(Al, Ge)-codoped Hf<sub>0.5</sub>Zr<sub>0.5</sub>O<sub>2</sub> in the antipolar Pbca structure (12.5% and 6.25% cation substitution, respectively, with compensating vacancies at 3.12% of O sites), unstressed, disorder represented by a single Hf<sub>13</sub>Zr<sub>13</sub>Al<sub>4</sub>Ge<sub>2</sub>O<sub>62</sub> quasirandom cell; LDA (remark: not checked against measurements); shortest lattice parameter of the pseudocubic cell: 4.937 angstrom; pseudocubic lattice parameter b<sub>pc</sub>, with a<sub>pc</sub> ≤ b<sub>pc</sub> ≤ c<sub>pc</sub>: 4.989 angstrom; largest of the three pseudocubic cell lengths: 5.102 angstrom